Computed values

When substitutional As on the Ti site 1.0 Å below the Si-terminated C49-TiSi2(021) surface (axes a < c < b, As shifts off its nominal site) is calculated with rev-vdW-DF2 (remark: the real surface would probably be partly covered by its own adatoms), the height of As relative to the top atomic plane of the clean surface is 0.89 Å, the distance of As from the ideal lattice position is 1.95 Å, the nearest As–Si separation is 2.49 Å, the As Bader charge is -0.36 e and the largest host-lattice atomic displacement u_max is 0.27 Å.